DFT results

PBE+D3(BJ) predicts that I substituting for S (next to 1 Cd and 3 Hg) in CdHgS2 (R3m) (1 in 14) (remark: doubtful: it includes the strain energy of another functional's geometry) has an energy of substitution of 0.3 eV.